Calculated properties

According to evGW0@r2SCAN, a neutral selenium vacancy defect in Tl2HgSe2 (space group P21/c) (30-site supercell) has a theoretical largest energy gap near the Fermi level of 1.416 eV and a theoretical electronic gap between occupied and empty levels of 1.416 eV.
According to TPSSh, stannite Cu2CdGeTe4 (remark: doubtful) has a theoretical largest energy gap near the Fermi level of 0.492 eV.
According to PBEsol, Mn4Ir3PtSn4 (space group P-43m) (remark: not the ground state) has a theoretical band gap of 0.00 eV.
Experimentally, bulk RhSn2 (C16, I4/mcm) has a band gap of 0 eV (a metal, no gap). According to HSE12s, RhSn2 (311) (space group Fm-3m) (film thickness 11.4 Å) has a theoretical band gap of 0.00 eV.
At the HSE06 level, a slab cut parallel to the (100) plane of Zn2In3 (approx. thickness 11 Å, Al instead of the outermost In) (remark: doubtful) shows a density of states within about 0.2 eV of the Fermi energy of 0.414 states/eV per atom.
At the HSE12s level, Hg5SeTe4 (100) (space group I-4) (film thickness 20.3 Å) shows a theoretical band gap of 0.96 eV.
At the HSE06 level, a substitutional zinc impurity at the aluminum site in Ca3Al2P4 (space group C2/c) (1-in-8 replacement) shows a substitution energy E_sub of 1.79 eV.
According to optB88-vdW, the (001) surface of NiSiO3 (nickel metasilicate) (space group C2/c) (film thickness 9.7 Å) (remark: doubtful: it includes the strain energy of another functional's geometry) has a surface energy of 1.38 J m-2.
According to PBEsol+SOC, a substitutional lithium impurity at the silicon site in CuSiO3 (copper metasilicate) (space group Pmma) (dopant: Li, 25%) (remark: not the ground state; doubtful: the moment doesn't fit the electron count, so bands are partly filled on this k-mesh) has a M_tot per cell of 1.521 μB, a maximum spin magnetic moment on a single atom of 0.253 μB and a magnitude of the largest atomic orbital magnetic moment of 0.027 μB.
According to HSE06, Mg7AgSi4 (space group P-1) (close pair) has a density of states within about 0.4 eV of the Fermi energy of 0.222 states/eV per atom.
At the r2SCAN+SOC level, Ru17PtRh6 (space group C2) shows a density of states within about 0.4 eV of the Fermi energy of 0.931 states/eV per atom.
At the PBE0 level, a substitutional germanium impurity at the arsenic site in Na3AsSe3 (space group R3c) (1-in-4 replacement) (remark: doubtful) shows a theoretical largest energy gap near the Fermi level of 1.935 eV.
According to PBEsol+DMFT, CsFeS2O8 (space group P-3) (remark: not the ground state) has a maximum dynamically screened moment of a d shell in the paramagnetic state of 4.726 μB and a max. d-shell μ_inst of 4.751 μB.
According to r2SCAN, CdHg3Te4 (space group R3m) has a length of lattice vector a of 4.649 angstrom and a unit-cell parameter c of 45.48 angstrom.
According to MGGAC, Pd2Ni6N (space group Fm-3m) has a theoretical band gap of 0.00 eV.
At the AM05 level, Ag3Te (space group P63/mmc) (remark: doubtful: it includes the strain energy of another functional's geometry) shows an E_form of 0.04 eV/atom.
At the PBEsol level, HfTiGe4 (010) (space group Amm2) (film thickness 3.7 Å) shows an average nearest-neighbor distance ⟨dNN⟩ of 2.563 angstrom, a geometric slab thickness excluding atomic radii of 3.711 angstrom and a min. internuclear distance of 2.540 angstrom.
At the MS-B86bl level, InAu2Sb (space group P4/mmm) shows a density of states within about 0.2 eV of the Fermi energy of 0.393 states/eV per atom and an average vF of 10.75 10⁵ m/s.
According to r2SCAN, a substitutional zinc impurity at the gallium site (site 4 of 7) in Ga7AlP2As6 (space group R3m) (1-in-21 replacement) (remark: doubtful) has a substitution energy E_sub of 0.81 eV.
At the HSE06 level, Ir4AgRh2 (space group Amm2) (remark: doubtful: it includes the strain energy of another functional's geometry) shows an Ir4Rh3–Ir4Ag3 mixing energy (I4/mmm endmembers as reference) of 137.9 meV atom⁻¹.
At the PBEsol+DMFT level, a neutral Sc-on-Ge antisite in ScCoNiGe2 (space group I-4m2) (25-atom cell) shows a maximum dynamically screened moment of a d shell in the paramagnetic state of 0.415 μB and a max. d-shell μ_inst of 1.426 μB.
At the WC level, KAuTe2 (100) (space group P4/mbm) (film thickness 16.1 Å) (remark: doubtful: it includes the strain energy of another functional's geometry) shows a surface energy of 0.14 J m-2.
According to r2SCAN+D3(BJ), InGaSe2 (space group C2/m) has an average volume per atom of 27.2 Å^3/atom.
According to HSE06, a substitutional titanium impurity at the scandium site in ScIrSn (space group P4/nmm) (1-in-8 replacement) (remark: doubtful: the average over energy may be far from the value at the Fermi level itself, and can even change the other way) has a density of states within about 0.4 eV of the Fermi energy of 0.256 states/eV per atom.
At the optB88-vdW level, a substitutional tantalum impurity at the vanadium site (9-fold site) in V3Al (space group P4/mmm) (dopant: Ta, 4.17%) shows a density of states within about 0.4 eV of the Fermi energy of 0.893 states/eV per atom.
At the PBEsol level, V substituting for In (4-fold site) in tetragonal InTe (space group I4/mcm) (1 in 16) shows a M_tot per cell of 2 μB and a maximum spin magnetic moment on a single atom of 1.916 μB.
Experimentally, Cu3P (P63cm) has a formation enthalpy of -152.3 kJ/mol (298 K). At the r2SCAN level, hexagonal copper(I) phosphide shows an E_form of -0.04 eV/atom.
According to HSE12s, the (110) surface of W2MoGe3Si3 (space group I4mm) (9.2 Å film) has a work function Φ of 4.34 eV.
At the rSCAN level, IrRhP4 (space group Pc) shows a reciprocal of the direction-averaged inverse hole effective mass of 0.337 m₀.
At the PBEsol level, a substitutional silver impurity at the zinc site (site 1 of 3) in CaZn11 (space group I41/amd) (1-in-22 replacement) shows a substitution energy E_sub of -0.26 eV.
At the HISS level, MnPdNiGa (100) (space group I-4m2) (film thickness 5.7 Å) shows a density of states within about 0.2 eV of the Fermi energy of 0.337 states/eV per atom, a spin polarization near EF of -1.56 % and a maximum spin magnetic moment on a single atom of 4.603 μB.
At the PBEsol level, Ti3Ta2NbRu6 (space group P-3m1) shows a density of states within about 0.4 eV of the Fermi energy of 1.065 states/eV per atom.